Calculations on Sr3GeO4 (Amm2) with vdW-DF2 yield a frequency of the lowest Γ-point optical mode (negative values denote imaginary frequencies) of -236.0 1/cm.
With DFT (PBEsol), we obtain for Al4V2Hf (I4/mmm) (on the lattice of HfV2Ga4) a frequency of the lowest Γ-point optical mode (negative values denote imaginary frequencies) of 118.5 1/cm.
Calculations on Lu2N (R-3m) with PET-OMat-S (machine-learned potential) yield a frequency of the lowest Γ-point optical mode (negative values denote imaginary frequencies) of 95.20 1/cm.
Calculations on ε-dititanium nitride (-3% biaxial strain in the (110) plane) with DFT (r2SCAN) yield a frequency of the lowest Γ-point optical mode (negative values denote imaginary frequencies) of 41.72 1/cm.